DFT results

Task: estimate the PBE0-D3(BJ) result for gaseous [LuCl3]2.
Answer: shortest Lu-Cl bond length (center to ligand) 2.378 angstrom, longest center-to-ligand Lu-Cl distance 2.577 angstrom, intrinsic atomic orbital (IAO) charge of the central Lu atom 1.07 e, Bader charge of the central Lu atom 2.10 e and through-space distance between the two central atoms 3.766 angstrom

Q: What does r²SCAN+rVV10 give for one HF molecule in amorphous SiO2 with one OH group to six Si (modelled as Si36O75H6) (at one cell's lowest site, centred 2.38 Å from the nearest atom of the undisturbed glass, closest contact H to O 1.56 Å, at rest) (remark: the glass is a bond-switching model)?
A: The harmonic vibrational frequency of the guest's highest mode with the glass atoms frozen is 3090 1/cm, the 2nd highest harmonic frequency of the guest (host atoms fixed) is 990 1/cm, the 3rd highest harmonic eigenfrequency of the guest with the glass immobilised is 800 1/cm, the harmonic vibrational frequency of the guest's 4th highest mode with the glass atoms frozen is 240 1/cm, the harmonic vibrational frequency of the guest's 5th highest mode with the glass atoms frozen is 170 1/cm and the harmonic vibrational frequency of the guest's 6th highest mode with the glass atoms frozen is 80 1/cm.

Q: What does TASK on r²SCAN geometries give for 4H-SiC (P63mc) doped with 7.6×10²⁰ cm⁻³ As (1.56% of the Si sublattice) (periodic array of neutral dopants, site beside 4 C (quasi-cubic), at the undoped r2SCAN lattice, site symmetry 3m, no spin-orbit coupling) (remark: not checked against measurements; another form is close in energy, and other methods may prefer it)?
A: The folding-corrected band slope dE/dk at the Fermi surface relative to the undoped band's is 0.92, the spectral weight of the unfolded band at the Fermi surface is 96 %, the As character of the band at the Fermi surface is 6.3 % and the band weight on replaced host atom (undoped, at FS) is 0.9 %.

Task: estimate the a collision-limit estimate on r²SCAN-D4//PBE0-D3(BJ) result for the gas-phase reaction TaCl4(OH) → TaCl3(OH) + Cl (remark: not checked against measurements).
Answer: upper limit of log10 k∞ (k∞ in s⁻¹) at 200 °C -24.8, upper limit of log10 k∞ (k∞ in s⁻¹) at 300 °C -17.5 and upper limit of log10 k∞ (k∞ in s⁻¹) at 400 °C -12.3

Q: What does ωB97M-V//r²SCAN+rVV10 give for Si2Cl6 adsorbed on hydroxylated monoclinic HfO2(-111), with 2.3 terminal OH and 2.3 bridging OH per nm² (coverage 0.76 per nm², reacted: split into Si2Cl5 (on Hf and O) and Cl (on Hf), 1 Si-Cl bond opened) (remark: not checked against measurements; other products may be lower)?
A: The E_ads for reactive adsorption from the gas phase (negative if exothermic) is -3.04 eV.

Task: estimate the transition-state theory on CCSD(T)//PBE0-D3(BJ) with Lindemann falloff result for the gas-phase reaction SiCl3OC(CH3)(CHC(CH3)(O)) → CH3CCC(CH3)O + SiCl3OH (remark: the same calculation in ωB97M-V missed its lab check on main-group rates).
Answer: log10 k(T, p) in s⁻¹ for T = 300 °C, p = 100 Pa, bath gas N2 -13.1

Task: estimate the HSE06 on r²SCAN geometries result for an O atom (bonded to 1 In and 2 Ga; 2.66 Å from the defect) at interstitial H (charge -1; as H on metal; nearest metals Ga at 1.6 Å, Ga at 1.7 Å, Ga at 2.9 Å, Ga at 3.1 Å and Ga at 3.2 Å) in amorphous 1:4:1 indium-gallium-zinc oxide (remark: such values missed their lab check; a learned potential made the glass; usually not the lowest form at this charge).
Answer: ¹⁷O quadrupole coupling C_Q (eQV_zz/h) 5.37 MHz

Q: What does B3LYP-D4/C-PCM with no outer waters give for [Si(C6H4NO2)(OH)3](aq) (trigonal bipyramidal, singlet, ligand bound by 1 carboxyl O and 1 ring N; ligand, in any protonation state: picolinate)?
A: The O–H bond length of the H with the most positive partial charge is 0.969 angstrom, the zero-point vibrational energy (ZPVE) is 364.2 kJ/mol and the silicon coordination number (CN) is 5.

Task: estimate the HSE06 at r²SCAN's lattice result for P on Si's site next to interstitial H in β-Si3N4 (P63/m) (charge -2, C1 symmetry, local vibrational mode: the 2nd highest of 2, a bend or wag of H across its bond to N).
Answer: harmonic frequency 1216 1/cm

Task: estimate the rev-vdW-DF2 result for Pt in place of one Co atom in the top plane of the ferromagnetic Co(0001) surface (remark: this method missed its lab check on pure metals).
Answer: Pt_Co defect formation energy (μ_Pt from solid Pt, μ_Co from ferromagnetic bulk Co) -0.65 eV and segregation energy E_seg with respect to the same type of site at a depth of 4.0 Å (negative if this site is favoured) -0.57 eV

Q: What does PBEsol + Boltzmann transport give for Al-terminated CsCl-type NiAl(100) roughened by a half-monolayer strip of its own atoms between two straight steps (steps about 14.3 Å apart, 82 Å² surface cell) (remark: the same calculation in r2SCAN missed its lab check on pure metals)?
A: The fraction of drift momentum lost in surface scattering, 1 - p (0 if specular) is 0.512, the surface-scattering contribution to the resistivity–thickness product per surface, thick-film limit, averaged over current directions is 5.87 μΩ cm nm, the thickness times the resistivity added by one surface of a thick film, for [010] current running along the steps is 4.71 μΩ cm nm and the excess resistivity–thickness product per surface in the thick-film limit, with current along [001] normal to the step edges is 7.04 μΩ cm nm.

Task: estimate the rev-vdW-DF2 result for Ag3 cluster on freestanding monolayer MoS2 with one in 16 top S atoms missing (lowest form found, unreacted with the surface) (remark: the same calculation in r2SCAN+rVV10 missed its lab check).
Answer: energy per atom relative to the bulk metal 0.83 eV and cohesive energy per atom of the adsorbed cluster, including its bonding to the surface, vs. free atoms (positive = bound) 1.93 eV

Q: What does r²SCAN+rVV10 give for Sr on the Hf sublattice paired with a missing O atom at the 180° ferroelectric domain wall on (010) in polar orthorhombic (Pca2₁) Hf0.5Zr0.5O2 (with the tetragonal pattern kept and the polar layers in register, cations ordered in planes that alternate along c, charge 0, defect at (0, 0, 0) and (0.25, -0.25, 0.25) of the non-polar parent's cell, 3-fold O site, one defect per 53 Å² of wall) (remark: the defect changes its form as the wall passes)?
A: The shortest Sr bond length at the most stable site at the domain wall is 2.36 angstrom, the Bader charge on Sr at the lowest-energy domain-wall site is 1.60 e, the d_min(Sr) in the preferred domain is 2.38 angstrom and the q_Bader(Sr) in the preferred domain is 1.59 e.

Task: estimate the LAK on r²SCAN geometries result for 4H-SiC (P63mc) doped with 7.6×10²⁰ cm⁻³ Sb (1.56% of the C sublattice) (periodic array of neutral dopants, site beside 4 Si (hexagonal), at the undoped r2SCAN lattice, site symmetry 3m, no spin-orbit coupling) (remark: not checked against measurements; another form is close in energy, and other methods may prefer it; the valence band edge is ill-defined).
Answer: computed mean energy of the Sb p level in the gap (above the valence band edge) 0.040 eV, computed bottom of the Sb p level in the gap (above the valence band edge) -0.26 eV, computed top of the Sb p level in the gap (above the valence band edge) 0.36 eV, occupation of the Sb p level between the VBM and CBM 100 % and share on Sb of the Sb p level in the gap 29 %

Q: What does PBEsol on HSE06 geometries give for B_i in zinc-blende SiGe (an ordered alloy, charge 0, spin 1/2, about Cs symmetry, nucleus: Si with 4 Ge at 2.40 to 2.46 Å, 5.85 Å from the atom with the most spin) (remark: this charge is never the stable one; the isotropic part lacks core polarization)?
A: The isotropic ²⁹Si hyperfine parameter A_iso is -54.3 MHz and the silicon-29 dipolar hyperfine coupling constant (A∥ − A_iso)/2 is -3.89 MHz.

Task: estimate the ωB97M-V//ωB97X-D3(BJ) result for the gas-phase dissociative ionization e⁻ + MoMeCl2 → MoMeCl⁺ + Cl + 2 e⁻ (remark: not checked against measurements).
Answer: minimum energy thermochemically required for the reaction at 0 K 12.05 eV